When cubic TiC (100)/cubic Li3Sb (100) is calculated with r2SCAN+rVV10 with HSE06 band edges (remark: this method failed a lab check: a barrier's change between two metals on one substrate), the barrier height ΦBn is 1.05 eV and the barrier height ΦBp is -0.0183 eV.

We ran r2SCAN+rVV10 with HSE06 band edges on R-3m PtCoO2(01-12) on F-43m ZnS(110), fit 3 (remark: this method failed a lab check: a barrier's change between two metals on one substrate) and found that its barrier height ΦBn is 1.69 eV and its barrier height ΦBp is 1.71 eV.

When P63/mmc Mg(10-10) on P63mc GaN(10-10) is calculated with r2SCAN+rVV10 with HSE06 band edges (remark: this method failed a lab check: a barrier's change between two metals on one substrate), the barrier height ΦBn is 1.47 eV and the barrier height ΦBp is 1.73 eV. As measured, Mg on GaN has a Schottky barrier for electrons of 0.77 eV (n-type, ion sputtered and annealed, XPS) and a Schottky barrier for holes of 1.92 eV (ion sputtered and annealed surface, XPS).

We ran r2SCAN+rVV10 with HSE06 band edges on Fm-3m Ag(111) on P-31m Li2ZrF6(20-21) (remark: this method failed a lab check: a barrier's change between two metals on one substrate) and found that its barrier height ΦBn is 1.51 eV and its barrier height ΦBp is 7.47 eV.

When CdTe (001) contacted by Mg is calculated with r2SCAN with HSE06 band edges (remark: this method failed a lab check: a barrier's change between two contacts on one III–V crystal; this method failed a lab check: a barrier's change between two nitrides or other such compounds on Si or Ge), the barrier height ΦBn is -0.244 eV and the barrier height ΦBp is 1.49 eV. As measured, Mg on CdTe has a Schottky barrier for electrons of 0.4 eV (low-resistivity n-type).

When hexagonal MgB2 (10-11)/cubic SrS (100) is calculated with r2SCAN+rVV10 with HSE06 band edges (remark: this method failed a lab check: a barrier's change between two metals on one substrate), the barrier height ΦBn is 0.443 eV and the barrier height ΦBp is 2.97 eV.

When cubic Al (111)/cubic CuI (111)A, fit 3 is calculated with r2SCAN+rVV10 with HSE06 band edges (remark: this method failed a lab check: a barrier's change between two metals on one substrate), the barrier height ΦBn is 1.84 eV and the barrier height ΦBp is 0.718 eV.

When amorphous Si0.6Nd0.4O1.1N0.47/4H-SiC is calculated with r2SCAN with hybrid band edges (remark: a learned potential made the glass; this method failed a lab check: barrier for electrons; 4f levels left out), the conduction band offset (CBO, Si0.6Nd0.4O1.1N0.47 relative to 4H-SiC) is 1.41 eV.

When rhombohedral PdCoO2 (01-12)/cubic BaSnO3 (100) is calculated with r2SCAN+rVV10 with HSE06 band edges (remark: this method failed a lab check: a barrier's change between two metals on one substrate), the barrier height ΦBn is 0.194 eV and the barrier height ΦBp is 2.39 eV.

We ran r2SCAN+rVV10 with HSE06 band edges on cubic Ag (100)/cubic BeTe (100), fit 2 (remark: this method failed a lab check: a barrier's change between two metals on one substrate) and found that its barrier height ΦBn is 1.87 eV and its barrier height ΦBp is 0.511 eV.

When Ta on InP(001) is calculated with r2SCAN with HSE06 band edges (remark: this method failed a lab check: a barrier's change between two contacts on one III–V crystal; this method failed a lab check: a barrier's change between two nitrides or other such compounds on Si or Ge), the barrier height ΦBn is 0.347 eV and the barrier height ΦBp is 0.989 eV.

When P42/mnm RuO2(100) on Pnma SrTa2O6(100) is calculated with r2SCAN+rVV10 with HSE06 band edges (remark: this method failed a lab check: a barrier's change between two metals on one substrate), the barrier height ΦBn is 1.99 eV and the barrier height ΦBp is 2.81 eV.

When cubic Co2MnSi (110)/orthorhombic CaZrO3 (100) is calculated with r2SCAN+rVV10 with HSE06 band edges (remark: this method failed a lab check: a barrier's change between two metals on one substrate), the barrier height ΦBn is 1.79 eV and the barrier height ΦBp is 3.85 eV.

We ran r2SCAN+rVV10 with HSE06 band edges on I4/mmm TiAl3(001) on Fd-3m ZnRh2O4(100) (remark: this method failed a lab check: a barrier's change between two metals on one substrate) and found that its barrier height ΦBn is 1.34 eV and its barrier height ΦBp is 1.59 eV.

When monolayer SnS2 on Ta2Se is calculated with r2SCAN+rVV10 with HSE06 band edges (remark: this method failed a lab check: a barrier's change between two contacts, against spectra), the barrier height ΦBn is 0.209 eV and the barrier height ΦBp is 2.25 eV.

We ran r2SCAN+rVV10 with HSE06 band edges on V(110) on YAlO3(001) (orthorhombic perovskite structure) and found that its barrier height ΦBn is 2.54 eV.

When cubic AcH2 (110)/cubic KZnF3 (110) is calculated with r2SCAN+rVV10 with HSE06 band edges (remark: this method failed a lab check: a barrier's change between two metals on one substrate), the barrier height ΦBn is 0.768 eV and the barrier height ΦBp is 5.61 eV.

When cubic Al (100)/tetragonal K2PtCl4 (111) is calculated with r2SCAN+rVV10 with HSE06 band edges (remark: this method failed a lab check: a barrier's change between two metals on one substrate), the barrier height ΦBn is 0.598 eV and the barrier height ΦBp is 2.47 eV.

When P63/mmc PtSb(10-10) on Pnma SrHfO3(001) is calculated with r2SCAN+rVV10 with HSE06 band edges (remark: this method failed a lab check: a barrier's change between two metals on one substrate), the barrier height ΦBn is 2.23 eV and the barrier height ΦBp is 3.51 eV.

We ran r2SCAN with HSE06 band edges on AlGaAs2 (001) contacted by Y3Ge5 (remark: this method failed a lab check: a barrier's change between two contacts on one III–V crystal; this method failed a lab check: a barrier's change between two nitrides or other such compounds on Si or Ge) and found that its barrier height ΦBn is 0.543 eV and its barrier height ΦBp is 1.20 eV.

We ran r2SCAN+rVV10 with HSE06 band edges on monolayer antimonene on 1T-TaS2 (remark: this method failed a lab check: a barrier's change between two contacts, against spectra) and found that its barrier height ΦBn is 1.32 eV and its barrier height ΦBp is 0.150 eV.

We ran r2SCAN+rVV10 with HSE06 band edges on the 1L SnSe2/TaS2 interface (remark: this method failed a lab check: a barrier's change between two contacts, against spectra) and found that its barrier height ΦBn is 0.911 eV and its barrier height ΦBp is 0.524 eV.

We ran r2SCAN with HSE06 band edges on Si (110) contacted by Ru2Si and found that its barrier height ΦBn is 0.705 eV and its barrier height ΦBp is 0.414 eV.

We ran r2SCAN+rVV10 with HSE06 band edges on P63/mmc NiSb(0001) on Fm-3m ThO2(111) (remark: this method failed a lab check: a barrier's change between two metals on one substrate) and found that its barrier height ΦBn is 2.15 eV and its barrier height ΦBp is 3.88 eV.